Calculated properties

With transition-state theory on optB88-vdW//r²SCAN+rVV10 (no better than guessing on published processes), we obtain for the initial uptake of tetrakis(dimethylamido)titanium after the inhibitor bis(dimethylamino)dimethylsilane (100 Pa; a layer with a one-molecule gap in each cell wherever it stays) on bare Ru(0001) versus amorphous SiO2 with 4.1 OH per nm² (precursor at 10 Pa) (remark: r2SCAN+rVV10 missed its lab check on sticking probabilities; first steps on ideal surfaces, not a film's selectivity; one patch of a glass that a learned potential made; the slab has a lower form; this approach missed its lab check on selectivity; uptake on Ru(0001) may be too high; uptake on SiO2 may be too high) a log10 of the uptake rate on Ru(0001) over that on SiO2 (150 °C) of -2.2, a log10 of the uptake rate on Ru(0001) over that on SiO2 (250 °C) of -3.8 and a log10 of the uptake rate on Ru(0001) over that on SiO2 (350 °C) of -4.7.